DFT results

Task: estimate the PBEsol+D3(BJ) result for a two-dimensional structure of ordered AlS0.5Se0.5 (remark: doubtful).
Answer: ionization energy 6.27 eV

Q: What does EAM (force field) give for the (010) facet of WMo2 in Cmmm, no. 65 (20.0 Å slab)?
A: The surface energy is 2.46 J/m².

Task: estimate the PBE+D3(BJ) result for a two-dimensional structure of TaSeTe in R3m, no. 160 (3 monolayers) (remark: doubtful).
Answer: work function 5.15 eV

Task: estimate the r²SCAN result for the (110) facet of bcc radium (10.7 Å slab).
Answer: density of states within about 0.2 eV of the Fermi level 0.962 states/eV per atom

Task: estimate the LDA result for neutral interstitial hydrogen in wurtzite aluminum nitride in P6_3mc, no. 186 (48-site supercell, μ_N at the N-rich limit) (remark: doubtful: it includes the strain energy of another functional's geometry).
Answer: formation energy 3.22 eV

Task: estimate the GGA-PBEsol result for the (001) surface of rock-salt YAs in Fm-3m (11.7 Å film).
Answer: work function 4.06 eV

Task: estimate the r2SCAN+rVV10 result for ordered Sn0.0625Si0.25Ge0.6875 in Pm, no. 6.
Answer: formation energy 0.05 eV per atom

Q: What does PET-OMAD-S (machine-learned potential) give for the (001) facet of PtPdTe4 in P2_1/c, no. 14 (9.8 Å slab)?
A: The surface energy is 0.34 J/m².

Q: What does HSE06@PBE give for the (001) facet of ordered Ge0.5Si0.5O2 in P2_1/c, no. 14 (4.7 Å slab)?
A: The electron affinity is 3.45 eV.

Task: estimate the GGA-PBEsol result for Hf2Te2H3F in Fmmm, no. 69 (remark: doubtful: the cell and its end members may not have kept one structure).
Answer: energy of mixing from HfTeF2 and HfTeH2 in the P4/mmm structure 16.35 meV/atom

Task: estimate the MACE-MPA-0 (machine-learned potential) result for the (110) facet of Cd2ZnTe3 in Cmc2_1, no. 36 (13.2 Å slab).
Answer: surface energy 0.15 J/m²

Task: estimate the GGA-PBE result for Ti substituting for Zr in ZrAlB4 in Pmmm (under +1% of biaxial strain in the (001) plane ({10-10} on the underlying hexagonal axes), 1 in 4).
Answer: lattice constant a 3.143 Å, lattice constant b 3.458 Å, lattice constant c 5.260 Å, mean distance from the doped site to its 12 nearest neighbours 2.464 Å and change in volume per atom -0.750 %